DFT results

According to r2SCAN with a full core hole, an O atom (neighbours Ga at 1.88 Å (which has 4 O), Zn at 1.97 Å (4 O), In at 2.06 Å (4 O); 2.78 Å from the defect) at an O vacancy (charge +2; the missing O was bonded to 3 In and 1 Ga; nearest metals Ga at 2.1 Å, In at 2.3 Å, In at 2.4 Å, In at 2.5 Å and Zn at 3.1 Å) in amorphous InGaZnO$_4$ (spectral broadening 1 eV, measured ZnO peak used as the energy calibration standard) (remark: such values missed their lab check; a learned potential made the glass; includes a lasting rearrangement of the glass) has an onset energy of the oxygen K-edge NEXAFS spectrum at the 0.25 Mb level of 531.83 eV, an O K-edge XAS intensity-weighted average energy (IWAE, 528–548 eV) of 538.59 eV, an O K-edge XAS peak position (1st of 2 peaks) of 535.2 eV and an O K-edge photoabsorption peak location (no. 2 of 2) of 537.7 eV.